First-principles data

r²SCAN molecular dynamics run on Cl/Si(100) at a coverage of 10.2 atoms/nm² (starting from the clean p(2×2) buckled-dimer surface), one impact of a neutral 35 eV Ar atom, normal-incidence trajectory, lateral offset 1.55 Å from Cl (0.7 Å below top) and 1.81 Å from Cl (1.9 Å below top), T = 0 K, depths from the top host atom (positive into the slab) (remark: one trajectory, not a mean) finished: potential energy gained by the system at time 1 fs = -0.02 eV, potential energy gained by the system at time 6 fs = 0.05 eV, potential energy gained by the system at time 11 fs = 0.64 eV, potential energy gained by the system at time 16.1 fs = 3.10 eV, potential energy gained by the system at time 21.5 fs = 6.65 eV, potential energy gained by the system at time 27.4 fs = 6.44 eV